{"formula": "GaAs (gallium arsenide)", "sg": "F-43m", "case": "As recoil, PKA coordinated by 4 Ga, 144-atom supercell, 0 K, recoil direction [0.17 -1 0.01], 48° from the direction to a bonded neighbor, impact parameter 1.6 Å with the Ga atom 4.4 Å ahead, single trajectory, PKA energy 15.7 eV", "xc": "r2SCAN molecular dynamics", "distance of the struck atom from its site (at 6.57 fs) [Å]": 0.41, "distance of the struck atom from its site (at 8.39 fs) [Å]": 0.53, "distance of the struck atom from its site (at 12.16 fs) [Å]": 0.75, "distance of the struck atom from its site (at 18.21 fs) [Å]": 1.08, "distance of the struck atom from its site (at 27.2 fs) [Å]": 1.52, "distance of the struck atom from its site (at 39.64 fs) [Å]": 2.07}
{"formula": "Ge1 Si1", "sg": "F-43m", "case": "Ge recoil, 17.2 eV transferred to an atom coordinated to 4 Si, single event, 144 atoms per cell, 0 K, initial momentum along [-0.08 -1 -0.75], 33° off the direction to a bonded atom, Ge lying 3.9 Å downrange at a lateral offset of 0.6 Å", "xc": "r2SCAN molecular dynamics", "distance of the struck atom from its site (at 6.34 fs) [Å]": 0.42, "distance of the struck atom from its site (at 8.07 fs) [Å]": 0.54, "distance of the struck atom from its site (at 11.67 fs) [Å]": 0.76, "distance of the struck atom from its site (at 17.68 fs) [Å]": 1.08, "distance of the struck atom from its site (at 26.45 fs) [Å]": 1.49, "distance of the struck atom from its site (at 39.77 fs) [Å]": 2.02}
{"formula": "AlN (aluminum nitride)", "sg": "P6_3mc", "case": "Al recoil, wurtzite-type, 192-atom supercell at 0 K, one trajectory with recoil energy 29.7 eV, recoil atom 4-fold coordinated by N, moving away from one bonding partner ~3° off their bond axis, 67° from head-on with a bonding partner, polar angle 72° from c, Al atom 4.2 Å along the launch line and 1.3 Å off it", "xc": "r2SCAN molecular dynamics", "distance of the struck atom from its site (at 3.86 fs) [Å]": 0.56, "distance of the struck atom from its site (at 5.42 fs) [Å]": 0.77, "distance of the struck atom from its site (at 7.02 fs) [Å]": 0.99, "distance of the struck atom from its site (at 11.18 fs) [Å]": 1.52, "distance of the struck atom from its site (at 16.74 fs) [Å]": 2.13, "distance of the struck atom from its site (at 24.63 fs) [Å]": 2.79}
{"formula": "N4 Si3", "case": "N recoil, β-Si3N4, 182-atom supercell, T = 0 K, single 20.6 eV recoil event, site not on a 3-fold axis, coordinated by 3 Si, initial velocity along [0.1 -0.05 -0.05 1], 38° from the vector to a bonded atom, Si lying 1.4 Å along and 1.1 Å off the recoil line", "xc": "r2SCAN molecular dynamics", "distance of the struck atom from its site (at 2.72 fs) [Å]": 0.45, "distance of the struck atom from its site (at 3.45 fs) [Å]": 0.56, "distance of the struck atom from its site (at 5.06 fs) [Å]": 0.77, "distance of the struck atom from its site (at 7.81 fs) [Å]": 1.07, "distance of the struck atom from its site (at 11.77 fs) [Å]": 1.45, "distance of the struck atom from its site (at 18.28 fs) [Å]": 1.92}
{"formula": "Al2O3", "case": "recoiling O atom, corundum structure, bonded to 4 Al, 190-atom cell at 0 K, kicked about 3° off [0001], 49° from pointing at a bonded neighbour, on a line that passes 0.3 Å from the O atom 4.3 Å ahead, one trajectory after a recoil of 35.7 eV", "xc": "r2SCAN molecular dynamics", "distance of the struck atom from its site (at 2.74 fs) [Å]": 0.56, "distance of the struck atom from its site (at 3.88 fs) [Å]": 0.78, "distance of the struck atom from its site (at 5.69 fs) [Å]": 1.12, "distance of the struck atom from its site (at 8.42 fs) [Å]": 1.56, "distance of the struck atom from its site (at 12.56 fs) [Å]": 2.10, "distance of the struck atom from its site (at 18.56 fs) [Å]": 2.76}